GGA-PBE predicts that a neutral O-site vacancy (V_O) (site 3 of 3) in thortveitite (Sc₂Si₂O₇) (33 atoms per supercell) has a largest shift of a host atom of 0.216 Å.
PBE+D3(BJ) predicts that the neutral F interstitial (Fᵢ) in orthorhombic LiBiO₂ (Pmm2) (+4.5% biaxial strain in the (100) plane of the ordered structure, 32-atom supercell) has a largest shift of a host atom of 1.977 Å.
GGA-PBEsol gives a neutral native Si interstitial (Siᵢ) in c-Si (54 atoms per supercell) a largest shift of a host atom of 0.111 Å.
r²SCAN gives the neutral C interstitial (Cᵢ) in cubic TiH₂ (48 atoms per supercell) a largest shift of a host atom of 0.140 Å.
GGA-PBEsol predicts that the neutral O interstitial (Oᵢ) in trigonal Hg₂MgTe₃ (P3m1) (24 atoms per supercell) has a largest shift of a host atom of 0.923 Å.
GGA-PBE gives a neutral native C interstitial (Cᵢ) in diamond (C) (54 atoms per supercell) a largest shift of a host atom of 0.633 Å.
PBE+D3(BJ) gives a neutral S interstitial in Ga2SeS (P-3m1) (32-atom cell) a largest shift of a host atom of 0.859 Å.
GGA-PBE gives the neutral H interstitial (Hᵢ) in trigonal K₂PdC₂ (P3̄m1) (30 atoms per supercell) a largest shift of a host atom of 0.229 Å.